At the r2SCAN meta-GGA level, a neutral Nb monovacancy in Hf2Nb2CN3 (P4/mmm) (32-atom supercell) shows a D(E) averaged from about 0.4 eV below to about 0.4 eV above E_F of 0.326 states/eV per atom.
According to BEEF-vdW, the (110) surface of ZrAg2In (Fm-3m) (film thickness 4.7 Å) has a calculated band gap of 0.00 eV.
At the r²SCAN+D3(BJ) level, a sheet of WMo3ReS10 (Cm) (1 layer) shows a D(E) averaged from about 0.2 eV below to about 0.2 eV above E_F of 0.247 states/eV per atom.
At the HSE06 hybrid DFT level, Br substituting for Se in Sc2CuSe4 (I41/amd) (1 in 16) shows a D(E) averaged from about 0.4 eV below to about 0.4 eV above E_F of 0.332 states/eV per atom.